First-principles data

With PBEsol, we obtain for W2 on S-deficient monolayer MoS2 (freestanding, one S vacancy per 16 top S sites) (lowest-energy structure found, unreacted with the surface) (remark: the same calculation in r2SCAN+rVV10 missed its lab check; rests on an intact structure that is metastable against reacting with the surface; the flat form isn't level) a per-atom energy with the bulk metal as zero of 3.32 eV and an average energy per atom needed to remove all atoms of the cluster from the surface to vacuum as free atoms of 5.82 eV.

With r²SCAN+rVV10, we obtain for Rh_2 on the (101) surface of α-cristobalite SiO2 bearing 4.9 F atoms per nm² (lowest-energy structure found, unreacted with the surface) (remark: this method missed its lab check; rests on an intact structure that is metastable against reacting with the surface; the flat form isn't level) a per-atom energy with the bulk metal as zero of 4.27 eV and an average energy per atom needed to remove all atoms of the cluster from the surface to vacuum as free atoms of 1.52 eV.

Calculations on a 4-atom cobalt nucleus on clean θ-TaN(0001) (Ta-terminated) (lowest-energy structure found, unreacted with the surface) with r²SCAN+rVV10 (remark: this method missed its lab check; the program warned about an electronic state; the slab's magnetism may be an artefact; its magnetic state differs between methods; the reference is hcp Co, though this method puts fcc lower) yield a per-atom energy with the bulk metal as zero of 0.10 eV.

Calculations on Cu_6 on H-terminated Si(100)-(2×1), one H per dimer atom (lowest-energy structure found, unreacted with the surface) with rev-vdW-DF2 (remark: the same calculation in r2SCAN+rVV10 missed its lab check; rests on an intact structure that is metastable against reacting with the surface) yield a per-atom energy with the bulk metal as zero of 1.11 eV, an average energy per atom needed to remove all atoms of the cluster from the surface to vacuum as free atoms of 2.49 eV, an energy required to break up into separate 4- and 2-atom clusters on the surface of 1.02 eV and an energy required to break up into separate 3- and 3-atom clusters on the surface of 1.55 eV.

With RPBE, we obtain for a 6-atom Pd cluster on bare TiN(111), ending in Ti (lowest form found, unreacted with the surface) (remark: the same calculation in r2SCAN+rVV10 missed its lab check; a larger cell may hold a lower, longer shape; the slab's magnetism may be an artefact; this method wrongly makes the bulk metal magnetic) a per-atom energy with the bulk metal as zero of -1.04 eV.

With r²SCAN+rVV10, we obtain for Cu6 cluster adsorbed on clean alpha-MoO3(010) (lowest-energy structure found, unreacted with the surface) (remark: this method missed its lab check; may include a change of the surface itself) a per-atom energy with the bulk metal as zero of 1.00 eV, an average energy per atom needed to remove all atoms of the cluster from the surface to vacuum as free atoms of 3.14 eV, an energy required to break up into separate 4- and 2-atom clusters on the surface of -0.08 eV and an energy required to break up into separate 3- and 3-atom clusters on the surface of 0.44 eV.

With r²SCAN+rVV10, we obtain for 2-atom Co nanocluster on ML h-BN (lowest-energy structure found, unreacted with the surface) (remark: this method missed its lab check; the reference is hcp Co, though this method puts fcc lower) a per-atom energy with the bulk metal as zero of 3.29 eV.

Calculations on Ir_5 cluster on the clean m-HfO2(-111) surface (lowest-energy structure found, unreacted with the surface) with rev-vdW-DF2 (remark: the same calculation in r2SCAN+rVV10 missed its lab check) yield a per-atom energy with the bulk metal as zero of 2.44 eV and an average energy per atom needed to remove all atoms of the cluster from the surface to vacuum as free atoms of 5.27 eV.

Calculations on a 6-atom Ag cluster on bare Ge(100), with buckled dimers (p(2×2)) (lowest form found, unreacted with the surface) with rev-vdW-DF2 (remark: the same calculation in r2SCAN+rVV10 missed its lab check) yield a per-atom energy with the bulk metal as zero of 0.39 eV, an average energy per atom needed to remove all atoms of the cluster from the surface to vacuum as free atoms of 2.37 eV, an energy required to break up into separate 4- and 2-atom clusters on the surface of 0.41 eV and an energy required to break up into separate 3- and 3-atom clusters on the surface of 0.42 eV.

With rev-vdW-DF2, we obtain for monolayer MoTe2 with an adsorbed Mo_2 cluster (lowest-energy structure found, unreacted with the surface) (remark: the same calculation in r2SCAN+rVV10 missed its lab check; rests on an intact structure that is metastable against reacting with the surface) a per-atom energy with the bulk metal as zero of 3.87 eV and an average energy per atom needed to remove all atoms of the cluster from the surface to vacuum as free atoms of 2.89 eV.

With r²SCAN+rVV10, we obtain for a 4-atom Co cluster on Ag(111) (lowest form found, unreacted with the surface) (remark: this method missed its lab check; the reference is hcp Co, though this method puts fcc lower) a per-atom energy with the bulk metal as zero of 1.69 eV.

Calculations on a 2-atom Co cluster on bare NiSi(010), in the setting Pnma, whose b is the shortest axis (lowest form found, including any reaction with the surface) with r²SCAN+rVV10 (remark: this method missed its lab check; may include a change of the surface itself; it reacts with the surface, and a lower structure may well be missing; the thin slab distorts; the surface is metastable, as it has a lower form; the reference is hcp Co, though this method puts fcc lower) yield a per-atom energy with the bulk metal as zero of -0.12 eV.